Formula & Space group & Case & Method & Remark & Result \\
\hline
TiMoAl4 & Amm2 & -1% biaxial strain in the (010) plane & RPBE & - & DOS within ~0.2 eV of E$_F$ 0.660 states/eV per atom \\
CdSn2ZnO4 & Pmm2 & at 6 GPa & LDA & - & DOS within ~0.2 eV of E$_F$ 0.120 states/eV per atom \\
ordered BaTiSe$_{1.5}$Te$_{1.5}$ & P$\bar{6}$m2 & P = 2 GPa & PBE & - & DOS within ~0.2 eV of E$_F$ 0.426 states/eV per atom \\
anatase IrO$_2$ & - & - & rSCAN & - & DOS within ~0.2 eV of E$_F$ 0.604 states/eV per atom \\
HfZr2N3 & Immm & - & r²SCAN+rVV10 & - & DOS within ~0.2 eV of E$_F$ 0.304 states/eV per atom \\
ordered NbAs$_{0.5}$P$_{0.5}$ & Imm2 & - & TPSS & doubtful & DOS within ~0.2 eV of E$_F$ 0.165 states/eV per atom; average band velocity magnitude at E$_F$ 3.196 10⁵ m/s \\
CuIn$_2$ & Amm2 & P = 2 GPa & PBEsol & - & DOS within ~0.2 eV of E$_F$ 0.380 states/eV per atom \\
Ni6In2BiSb & Pmm2 & -1% biaxial strain in the (100) plane & PBEsol & - & DOS within ~0.2 eV of E$_F$ 0.570 states/eV per atom; strain energy 1.953 meV atom⁻¹; mean in-plane stress σ$_∥$ (positive = tensile) -2.105 GPa \\
GeAl & Cmmm & - & r2SCAN & - & DOS within ~0.2 eV of E$_F$ 0.412 states/eV per atom; average band velocity magnitude at E$_F$ 14.61 10⁵ m/s \\
Ge$_2$C$_3$ & R3m & biaxial ε$_∥$ = -2.25%, (0001) plane & r²SCAN+rVV10 & - & DOS within ~0.2 eV of E$_F$ 0.115 states/eV per atom; strain energy 15.90 meV atom⁻¹; mean in-plane stress σ$_∥$ (positive = tensile) -10.40 GPa \\
Ba$_2$TiNbO$_6$ & P4/mmm & - & r2SCAN & - & DOS within ~0.2 eV of E$_F$ 0.203 states/eV per atom \\
AuNiSn$_2$ & P$\bar{3}$m1 & lattice fixed to that of PdNiSn$_2$ & PBE & - & DOS within ~0.2 eV of E$_F$ 0.404 states/eV per atom; average band velocity magnitude at E$_F$ 7.919 10⁵ m/s \\